Calculated properties

Compound & Symmetry & Case & Theory & Remark & Result \\
\hline
α-Si$_{3}$N$_{4}$ & - & nitrogen-site carbon (site 4 of 4), 1 in 16 & MS2 & doubtful: it includes the strain energy of another functional's geometry & substitution energy E$_{sub}$ 3.7 eV \\
Zr2Te3Se & - & sheet & PW91 & doubtful & electron work function 4.9 eV \\
HfTiSi4 & Amm2 & (010) surface, 5.4 Å film & PBE & - & average nearest-neighbor distance 2.522 Å; slab thickness d between the centres of the outermost atoms 3.919 Å; minimum distance between any two atoms 2.379 Å \\
Al$_{3}$B$_{2}$P$_{5}$ & No. 8 & - & PBEsol & - & calculated largest energy gap near the Fermi level 0.444 eV; calculated E$_{gap}$ (HOMO-LUMO) 0.444 eV \\
Hf2ZrSe4Te2 & P3m1 & P substituting for Se (site 4 of 4), 1 in 16 & rev-vdW-DF2 & - & substitution energy E$_{sub}$ 1.6 eV \\
Cd2AsBr & P3m1 & (11-20) face, 4.4 Å film & PBEsol+D3(BJ) & - & conduction band minimum below the vacuum level 3.7 eV \\
Cd$_{3}$Zn$_{3}$S$_{5}$Se & No. 156 & neutral zinc vacancy (site 1 of 3), 36-atom cell, from the pure elements & LDA & doubtful & E$_{f}$ 3.9 eV \\
AuGa$_{2}$ & - & film, in (111) orientation,, about 14 Å thick & r2SCAN+rVV10 & - & electron work function 4.4 eV \\